Computed values

r²SCAN run on barium lead zirconium sulfide (Ba3PbZrS6) [R-3c, no. 167] finished: average volume per atom = 28.0 Å³ per atom
r²SCAN run on nickel copper aluminum germanide (Ni12Cu2Al13Ge2) [P-3m1, no. 164] finished: average volume per atom = 12.2 Å³ per atom
r2SCAN+rVV10 run on tantalum tungsten oxide (Ta2WO8) [Cmcm, no. 63] finished: average volume per atom = 13.8 Å³ per atom
r²SCAN run on KLi3Mg4V4Si16O48 [P-1, no. 2] finished: average volume per atom = 12.4 Å³ per atom
r²SCAN run on Y8ThC2N4F6 [C2/m, no. 12] finished: average volume per atom = 14.8 Å³ per atom
r2SCAN+rVV10 run on BiTiSbO6 [P312, no. 149] finished: average volume per atom = 13.0 Å³ per atom
r²SCAN run on lithium bismuth copper oxide (Li2BiCu4O8) [I4/mmm, no. 139] finished: average volume per atom = 12.8 Å³ per atom
r2SCAN+rVV10 run on TlSi6 [R-3m], no spin finished: average volume per atom = 21.7 Å³ per atom
r²SCAN run on Zr3SiC2 [P63/mmc, no. 194] finished: average volume per atom = 15.2 Å³ per atom
r²SCAN run on TlBa4InTa2O12 [R-3, no. 148] finished: average volume per atom = 14.7 Å³ per atom
r2SCAN+rVV10 run on Hg10CdRuSe4S8 [P1, no. 1], NM calculation finished: average volume per atom = 25.9 Å³ per atom
r2SCAN+rVV10 run on cesium lanthanum yttrium telluride (CsLa2Y2Te5) [R-3m, no. 166] finished: average volume per atom = 34.7 Å³ per atom